First-principles data

Formula	Symmetry	Case	Method	Remark	Result
iPr-amd adsorbed on Al/Cu-terminated θ-CuAl2(101)	-	iPr-amd: N,N'-diisopropylacetamidinate	rev-vdW-DF2	-	net adsorbate charge (Bader partitioning of the electron density) -0.95 e; adsorption-induced work function change at a coverage of one adsorbate per 1.88 nm² -0.73 eV; highest-frequency harmonic mode of the adsorbate 3098 1/cm
Si₂N₂O	Cmc2₁, no. 36	Sb interstitial migration, path: the lowest for long-range travel along one line, charge -1	r²SCAN	not checked against measurements	diffusion barrier 0.84 eV
the reaction CFO* → CO* + F* on Pt(111)	-	-	r2SCAN+rVV10//rev-vdW-DF2	the same calculation in rev-vdW-DF2 missed its lab check	activation energy from the adsorbed reactant 0.27 eV
OH-covered a-SiO₂ with 4.1 OH sites per nm²	-	reaction O-SiMe2Cl* + H2O → O-SiMe2(OH)* + HCl (co-reactant's ligand exchange; following O-H* + SiMe2Cl2 → O-SiMe2Cl* + HCl; the grafted Si is bonded to one O of the surface), 1.45 nm² cell	transition-state theory on rev-vdW-DF2//r2SCAN+rVV10	r2SCAN+rVV10 missed its lab check on barriers; one patch of a glass that a learned potential made	log_10 k(300 °C) for barrier crossing by the adsorbed reactant (k in s⁻¹) 1.4; log_10 k(400 °C) for barrier crossing by the adsorbed reactant (k in s⁻¹) 2.6
TiSi₂	Cmcm, no. 63	interstitial I atom, I takes a site of Si and pushes that atom out, under 1 bar each of HI and H2, if no compound forms	r2SCAN+rVV10 on rescaled r2SCAN geometries	not checked against measurements; the lowest interstitial has a host atom off its site, which may take a high barrier to reach; the small cell strains the interstitial, raising its energy	log₁₀ solubility of I (I/host atomic ratio) at 100 °C -122.7; log₁₀ solubility of I (I/host atomic ratio) at 400 °C -70.5; log₁₀ solubility of I (I/host atomic ratio) at 800 °C -46.2
the reaction Ir(acac)(CO)2* → Ir(CO)2* + acac* on Ir(111) precovered with 5.6 CO per nm²	-	1.61 nm² cell, acac: acetylacetonate	optB88-vdW//rev-vdW-DF2	the same calculation in rev-vdW-DF2 missed its lab check on clean surfaces' barriers; DFT didn't follow the whole path; it binds differently on the clean surface	ΔΔE_TS (covered − clean, each vs. gas phase) 0.67 eV
amorphous In-Ga-O with In:Ga = 1:2	-	O atom (neighbours Ga at 1.84 Å (which has 4 O), In at 2.10 Å (5 O), In at 2.12 Å (6 O); 3.93 Å from the defect) at an O vacancy holding one H (charge 0; as H on metal; the missing O was bonded to 1 In and 2 Ga; nearest metals Ga at 1.7 Å, Ga at 1.9 Å, Ga at 3.0 Å, Ga at 3.2 Å and In at 3.3 Å)	LAK on r2SCAN geometries	a learned potential made the glass; it may ionize in a larger cell; this form is never the stable one in HSE06	s-orbital spin population in the atom's PAW sphere 0.006 electrons; p spin population ρ_p inside the atom's PAW sphere 0.041 electrons
bimolecular gas-phase exchange SnCl₂ + SiH₂Cl₂ → SnHCl + SiHCl₃	-	-	ωB97X-D3(BJ)	-	entropy of activation at 298 K with respect to the free reactants (singlet channel, 1 bar standard state) -167.7 J/(mol K); ΔZPVE from the separated reactants to the singlet TS 3.6 kJ mol⁻¹
a-InGaZnO (In:Ga:Zn = 2:3:1)	-	Ga atom (bonded to 4 O; 3.98 Å from the defect) at an O vacancy (charge 0; the missing O was bonded to 1 In and 2 Ga; nearest metals Ga at 1.5 Å, In at 1.9 Å, Ga at 2.4 Å, Ga at 3.3 Å and Ga at 3.7 Å)	HSE06 on r2SCAN geometries	such values missed their lab check; a learned potential made the glass	⁷¹Ga C_Q 28.1 MHz
Zn4SeS3	P-43m	interstitial Ar, an ordered alloy	r²SCAN	-	Q_Bader(Ar), q = +2 -0.03 e; Q_Bader(Ar), q = 0 -0.06 e
Al(CH₃)₂Cl(ads) on (Al,Co)-terminated CoAl(110) with CH₃(ads) already present at 6.6 nm⁻²	-	0.91 nm² cell	rev-vdW-DF2	this method missed its lab check on clean surfaces; the layer rearranges into a higher form than its reference, and a lower one may exist; an adsorbed state may be short-lived; it may split as it lands	ΔE_ads relative to the clean surface (positive = weaker adsorption) 0.99 eV
Ni(111) (clean surface)	-	ordered monolayer of the carboxylic acid C9H18O2 (R-COOH → RCOO* + ½ H2, R = octyl), 3.85 molecules per nm², 1 per cell	rev-vdW-DF2	this kind of calculation missed its lab check; such tilts were far too large	angle between the chain axis and the surface normal 46 deg